{"formula": "gas-phase dissociative ionization e⁻ + SbH2(OSiMe3) → SbH2⁺ + OSiMe3 + 2 e⁻", "xc": "r2SCAN-D4//ωB97X-D3(BJ)", "remark": "not checked against measurements", "thermochemical threshold energy at 0 K [eV]": 12.07}
{"formula": "gas-phase dissociative ionization e⁻ + GaCl2(iPr-amd) → GaCl(iPr-amd)⁺ + Cl + 2 e⁻", "case": "iPr-amd: N,N'-diisopropylacetamidinato", "xc": "PBE0-D3(BJ)//ωB97X-D3(BJ)", "remark": "not checked against measurements", "thermochemical threshold energy at 0 K [eV]": 10.37}